First-principles data

| crystal | system | functional | remark | dissociation energy at 0 K [eV] |
|---|---|---|---|---|
| gas-phase cleavage of Ru(C4H6)(CO)3⁺ into Ru(C4H6)(CO)2 and CO with charge retention on CO | ligand: butadiene | ωB97M-V//ωB97X-D3(BJ) | not checked against measurements | 8.29 |
| gas-phase dissociation SnCl2(OMe2)⁺ → SnCl2 + Me2O⁺ | - | ωB97M-V//ωB97X-D3(BJ) | not checked against measurements | 1.76 |